| Compound | Space group | Theory | Remark | E_mix (ref. CaPbTi2O6 and CaPbHf2O6, both Pmm2) [meV/atom] |
|---|---|---|---|---|
| CaHfO6PbTi | Pm, monoclinic | DFT-PBEsol | doubtful: the cell and its end members may not have kept one structure | 8.456 |